r2SCAN+rVV10 gives rhombohedral PaOBr2 (space group R3m, no. 160) a states at the Fermi level per eV per atom of its element (Pa 6d) of 0.010, a states at the Fermi level per eV per atom of its element (Pa 5f) of 0.16, a states at the Fermi level per eV per atom of its element (O 2p) of 0.002 and a states at the Fermi level per eV per atom of its element (Br 4p) of 0.002.
r2SCAN+rVV10 gives rhombohedral CaAg3Te3 (space group R-3, no. 148) a states at the Fermi level per eV per atom of its element (Ag 4d) of 0.19, a states at the Fermi level per eV per atom of its element (Ca 3d) of 0.16, a states at the Fermi level per eV per atom of its element (Te 5s) of 0.008 and a states at the Fermi level per eV per atom of its element (Te 5p) of 0.84.
DFT (r2SCAN) predicts that trigonal MnPdRhO6 (space group P-31c, no. 163) has a states at the Fermi level per eV per atom of its element (Mn 3d) of 0.13, a states at the Fermi level per eV per atom of its element (Pd 4d) of 0.19, a states at the Fermi level per eV per atom of its element (Rh 4d) of 0.95 and a states at the Fermi level per eV per atom of its element (O 2p) of 0.21.
DFT (r2SCAN) predicts that NiAlAs (space group F-43m) has a states at the Fermi level per eV per atom of its element (Ni 3d) of 0.27, a states at the Fermi level per eV per atom of its element (Al 3p) of 0.037, a states at the Fermi level per eV per atom of its element (As 4s) of 0.044 and a states at the Fermi level per eV per atom of its element (As 4p) of 0.10.
DFT (r2SCAN) gives monoclinic LaHfTaN3 (space group P21/m, no. 11) a states at the Fermi level per eV per atom of its element (La 5d) of 0.20, a states at the Fermi level per eV per atom of its element (La 4f) of 0.086, a states at the Fermi level per eV per atom of its element (Hf 5d) of 0.30, a states at the Fermi level per eV per atom of its element (Ta 5d) of 0.69 and a states at the Fermi level per eV per atom of its element (N 2p) of 0.11.
DFT (r2SCAN) gives Zr2Zn2Sn (space group Cmmm) a states at the Fermi level per eV per atom of its element (Zr 4d) of 0.94, a states at the Fermi level per eV per atom of its element (Zn 3d) of 0.018, a states at the Fermi level per eV per atom of its element (Sn 5s) of 0.018 and a states at the Fermi level per eV per atom of its element (Sn 5p) of 0.094.
DFT (r2SCAN) predicts that orthorhombic La3RhGe2 (space group Pnma, no. 62) has a states at the Fermi level per eV per atom of its element (La 5d) of 0.16, a states at the Fermi level per eV per atom of its element (La 4f) of 0.025, a states at the Fermi level per eV per atom of its element (Rh 4d) of 0.10, a states at the Fermi level per eV per atom of its element (Ge 4s) of 0.004 and a states at the Fermi level per eV per atom of its element (Ge 4p) of 0.11.
DFT (r2SCAN) gives orthorhombic Ca6Mg5Zn (space group Cmmm, no. 65) a states at the Fermi level per eV per atom of its element (Ca 3d) of 0.75 and a states at the Fermi level per eV per atom of its element (Zn 3d) of 0.004.